First-principles data

reaction of adsorbed SiCl with adsorbed H to form adsorbed HCl and adsorbed Si on cobalt (0001)
functional: optB88-vdW//rev-vdW-DF2
remark: not checked against measurements
reaction energy with each species adsorbed separately: 1.69 eV

Cu2O(100) with 5.6 bridging OH per nm² (a model of copper's native oxide), reaction pyridine → C5H4N* + H* (by C-H scission), 1.43 nm² cell
functional: r²SCAN+rVV10
remark: not checked against measurements
ΔE, separated reactants → adsorbed products, annealed surface: -0.40 eV

scission of SiHI* into SiI* and H* on the (100) face of the δ phase of Ni$_{2}$Si terminated by Ni (axes b < a < c)
functional: RPBE//rev-vdW-DF2
remark: not checked against measurements; a bond is so stretched that an adsorbate may be little more than its pieces
reaction energy with each species adsorbed separately: 0.16 eV

bare a-HfO$_{2}$, etch step (*F)3(*O)2(*OH)HfF → the surface without it + HfF4(g) (HfF4 leaving; once the site has reacted with 4 HF), cell area 1.19 nm²
functional: ωB97M-V//r²SCAN+rVV10
remark: not checked against measurements; one patch of a glass that a learned potential made
net reaction energy after product desorption: 4.20 eV

CH$_{3}$C* → CH$_{2}$C* + H* on Mo(321)
functional: rev-vdW-DF2
remark: not checked against measurements
reaction energy with each species adsorbed separately: -0.57 eV

bare W(110), reaction ZrCp(NMe2)3 → Zr(C5H5)(NMe2)2* + NMe2* (ZrCp(NMe2)3 = (cyclopentadienyl)tris(dimethylamido)zirconium), 1.13 nm² cell
functional: rev-vdW-DF2//r²SCAN+rVV10
remark: not checked against measurements
ΔE, separated reactants → adsorbed products, annealed surface: -3.86 eV

surface reaction CH$_{3}$* → CH$_{2}$* + H* on the Al-terminated γ-TiAl(110) surface
functional: optB88-vdW//rev-vdW-DF2
remark: not checked against measurements
reaction energy with each species adsorbed separately: -0.56 eV

hydroxylated m-ZrO$_{2}$(-111) with 4.5 bridging OH/nm², reaction [C4H8O]H* + Hf(NMe2)4 → [C4H8O]Hf(NMe2)3* + HNMe2 (Hf(NMe2)4 = tetrakis(dimethylamido)hafnium) at a full inhibitor layer of butanal (bound by butanal + H* → C4H9O*; 3.0 per nm²), less one molecule per cell,, supercell area of 1.33 nm²
functional: rev-vdW-DF2//r²SCAN+rVV10
remark: not checked against measurements; the separated products may be too high
ΔE, separated reactants → separated products: -0.96 eV

reaction Al(CH3)(Cp)* → Al(CH3)* + (Cp)* on Al/Ir-terminated IrAl(110)
functional: r²SCAN+rVV10//rev-vdW-DF2
remark: this method puts whole depositions too far uphill
reaction energy with each species adsorbed separately: 0.27 eV

the reaction SiBr4* → SiBr3* + Br* on Si-terminated hexagonal MoSi2(10-11)
functional: rev-vdW-DF2
remark: not checked against measurements; the surface itself rearranges
reaction energy with each species adsorbed separately: -1.10 eV

cyclo[C(CHCH$_{3}$)CHCHCHCHCH](ads) + O(ads) → cyclo[C(CHCH$_{2}$)CHCHCHCHCH](ads) + OH(ads) on Ru(10-11)
functional: r²SCAN+rVV10//rev-vdW-DF2
remark: not checked against measurements
reaction energy with each species adsorbed separately: -0.06 eV

Si(100)-(2×1):H with one H per dimer atom, reaction MoCp2H2 → MoH(C5H5)2* + H* (opening one of the surface's Si-Si bonds; MoCp2H2 = bis(cyclopentadienyl)dihydridomolybdenum), supercell area of 1.18 nm²
functional: optB88-vdW//r²SCAN+rVV10
remark: not checked against measurements
reaction energy from the separated reactants to the adsorbed products: -0.68 eV

amorphous SiO$_{2}$ with 4.1×10¹⁴ OH/cm², reaction Ru(PhEt)(Et-chd) → Ru(PhEt)* + Et-chd (Ru(PhEt)(Et-chd) = (1-ethyl-1,4-cyclohexadiene)(ethylbenzene)ruthenium) at a full inhibitor layer of trimethoxy(propyl)silane (bound by Si(nPr)(OMe)3 + H* → SiC5H13O2* + CH4O; 2.8 per nm²), less one molecule per cell,, supercell area of 1.45 nm²
functional: r²SCAN+rVV10
remark: not checked against measurements; one patch of a glass that a learned potential made; the slab has a lower form
ΔE, separated reactants → separated products: 2.84 eV

BH$_{2}$OC(CF$_{3}$)(CHC(CF$_{3}$)(O))* → BHOC(CF$_{3}$)(CHC(CF$_{3}$)(O))* + H* on Rh(211)
functional: optB88-vdW//rev-vdW-DF2
remark: not checked against measurements
reaction energy with each species adsorbed separately: -0.25 eV

the reaction Ta(CH3O)N* → TaN* + CH3O* on N-terminated ε-TaN(10-11)
functional: optB88-vdW//rev-vdW-DF2
remark: this method puts whole depositions too far uphill
reaction energy with each species adsorbed separately: 0.01 eV

clean (111) facet of Cu, reaction [C2H5O]* + MoO2Cl2 → Cl* + [C2H5O]MoO2Cl at a full inhibitor layer of ethanol (bound by EtOH → C2H5O* + ½ H2; 4.7 per nm²), supercell area of 1.48 nm²
functional: r²SCAN+rVV10
remark: not checked against measurements
reaction energy from the separated reactants to the adsorbed products: -1.49 eV
ΔE, separated reactants → separated products: -0.61 eV